{"formula": "Ge5Si", "sg": "P2_1/m", "case": "(100) facet, slab thickness 13.8 Å, H-passivated", "xc": "r2SCAN", "surface energy γ relative to the bulk crystal and gas-phase H2 [J/m^2]": 0.467}
{"formula": "SiSn", "sg": "Pmna", "case": "(100) facet, slab thickness 6.3 Å, H-passivated", "xc": "r2SCAN+rVV10", "surface energy γ relative to the bulk crystal and gas-phase H2 [J/m^2]": 0.301}
{"formula": "SnGe5", "sg": "Cmc2_1", "case": "(110) facet, slab thickness 12.3 Å, H-passivated", "xc": "vdW-DF-C09", "remark": "doubtful: it includes the strain energy of another functional's geometry", "surface energy γ relative to the bulk crystal and gas-phase H2 [J/m^2]": 0.429}